Calculated properties

- MoS<sub>2</sub>, atomically thin sheet, 2L, parallel, top-layer S over bottom-layer Mo: PET-MAD-S 1.6+D3(BJ) (machine-learned potential) binding energy of the two layers 0.443 J/m²